Formula, Symmetry, Functional, ΔEf [eV/atom]
TaRhPt intermetallic, No. 194, PBEsol, -0.56
Zr3Au2In intermetallic, No. 123, OFR2, -0.49
Mg3Cd2S3Se2, No. 160, PBEsol, -1.05
Ta3Mo2Rh intermetallic, No. 123, PET-OMAD-S (machine-learned potential), -0.30